Simulation summary

r2SCAN+rVV10 run on rs-Al0.67Sc0.33N with 4.17 cation% Ca and 4.17 cation% Hf, zero external stress, random alloy modelled by one Al28Sc16Hf2Ca2N48 SQS finished: effective coordination number of Al = 5.8, mean bond length of Al = 2.085 Å, effective coordination number of Sc = 5.9, mean bond length of Sc = 2.177 Å, effective coordination number of Ca = 5.9, mean bond length of Ca = 2.276 Å
r2SCAN+rVV10 run on layered hexagonal (held flat) AlN with Zn on 8.33% of the cation sites and Zr on 8.33% of the cation sites, clamped to the wurtzite phase's (0001) plane at +3% biaxial strain, one quasi-random Al40Zn4Zr4N48 cell finished: effective coordination number of Al = 4.0, mean bond length of Al = 1.902 Å, effective coordination number of Zn = 4.2, mean bond length of Zn = 2.027 Å, effective coordination number of Zr = 4.5, mean bond length of Zr = 2.061 Å
r2SCAN+rVV10 run on layered hexagonal (held flat) AlN with Zn on 16.7% of the cation sites and Zr on 16.7% of the cation sites, clamped to the wurtzite phase's (0001) plane at +2% biaxial strain, one quasi-random Al32Zn8Zr8N48 cell finished: effective coordination number of Al = 3.7, mean bond length of Al = 1.887 Å, effective coordination number of Zn = 3.7, mean bond length of Zn = 1.998 Å, effective coordination number of Zr = 4.4, mean bond length of Zr = 2.068 Å
r2SCAN+rVV10 run on rs-Al0.75Sc0.25N with 2.08 cation% Mg and 2.08 cation% Hf, zero external stress, random alloy modelled by one Al34Sc12HfMgN48 SQS finished: effective coordination number of Al = 5.9, mean bond length of Al = 2.062 Å, effective coordination number of Sc = 5.9, mean bond length of Sc = 2.156 Å, effective coordination number of Mg = 5.8, mean bond length of Mg = 2.141 Å
r2SCAN+rVV10 run on Sr+Ge co-substituted AlN in the zinc blende structure (cation site fractions: Sr 8.33%, Ge 8.33%), zero external stress, random alloy modelled by one Al40Sr4Ge4N48 SQS finished: effective coordination number of Al = 3.9, mean bond length of Al = 1.900 Å, effective coordination number of Ge = 3.9, mean bond length of Ge = 1.891 Å, effective coordination number of Sr = 4.0, mean bond length of Sr = 2.351 Å
r2SCAN+rVV10 run on Li+Ta co-substituted AlN in the zinc blende structure (cation site fractions: Li 4.17%, Ta 4.17%), zero external stress, random alloy modelled by one Al44Li2Ta2N48 SQS finished: effective coordination number of Al = 3.9, mean bond length of Al = 1.890 Å, effective coordination number of Ta = 4.0, mean bond length of Ta = 1.936 Å, effective coordination number of Li = 3.7, mean bond length of Li = 2.015 Å
r2SCAN+rVV10 run on (Al,Ta)-codoped Hf0.5Zr0.5O2 in the non-polar Pbcn phase, with Al on 6.25% and Ta on 6.25% of cation sites, epitaxially strained to the (001) plane of the polar phase at 0% biaxial strain, in its own lowest-energy orientation, single Hf14Zr14Al2Ta2O64 SQS finished: effective coordination number of Al = 5.9, mean bond length of Al = 1.970 Å, effective coordination number of Hf = 5.8, mean bond length of Hf = 2.091 Å, effective coordination number of Zr = 5.8, mean bond length of Zr = 2.109 Å
r2SCAN+rVV10 run on B+Gd co-substituted AlN in the zinc blende structure (cation site fractions: B 8.33%, Gd 8.33%), zero external stress, random alloy modelled by one Al40B4Gd4N48 SQS finished: effective coordination number of Al = 4.0, mean bond length of Al = 1.896 Å, effective coordination number of Gd = 4.0, mean bond length of Gd = 2.204 Å, effective coordination number of B = 3.6, mean bond length of B = 1.652 Å
r2SCAN+rVV10 run on layered hexagonal (held flat) Al0.75Sc0.25N with Zr on 6.25% of the cation sites and compensating vacancies on 2.08% of the cation sites, clamped to the wurtzite phase's (0001) plane at +3% biaxial strain, one quasi-random Al32Sc12Zr3N48 cell finished: effective coordination number of Al = 4.2, mean bond length of Al = 1.936 Å, effective coordination number of Sc = 4.7, mean bond length of Sc = 2.093 Å, effective coordination number of Zr = 4.7, mean bond length of Zr = 2.086 Å
r2SCAN+rVV10 run on Al-doped polar orthorhombic HfO2 (Pca2₁) with Al on 12.5% of cation sites and charge-compensating vacancies on 3.12% of O sites, epitaxially strained to the (111) plane of the polar phase at -2% biaxial strain, in its own lowest-energy orientation, single Hf28Al4O62 SQS finished: effective coordination number of Al = 4.9, mean bond length of Al = 1.880 Å, effective coordination number of Hf = 6.4, mean bond length of Hf = 2.103 Å, effective coordination number of O = 3.2, mean bond length of O = 2.071 Å
r2SCAN+rVV10 run on layered hexagonal AlN co-doped with 8.33 cat% Zn and 8.33 cat% Hf, held flat, pinned to the wurtzite polymorph's (0001) surface mesh, biaxial in-plane strain of +1%, cation disorder from a single Al40Zn4Hf4N48 SQS finished: effective coordination number of Al = 3.6, mean bond length of Al = 1.856 Å, effective coordination number of Zn = 3.7, mean bond length of Zn = 1.968 Å, effective coordination number of Hf = 4.3, mean bond length of Hf = 2.022 Å